| Crystal | Symmetry | Case | Method | Remark | Result |
|---|---|---|---|---|---|
| InAl3P2As2 | R3m | Si substituting for P (next to 1 Al and 3 In), 1 in 8 | DSH | - | calculated energy of the lowest unoccupied state relative to the highest occupied state 0.000 eV |
| cubic NbVW$_2$ | F$\bar{4}$3m, no. 216 | neutral vacancy on the vanadium sublattice ($\mathrm{v_{V}}$), 32-atom cell, from the pure elements | BLYP | doubtful: it includes the strain energy of another functional's geometry | E$_{form}$ 2.16 eV |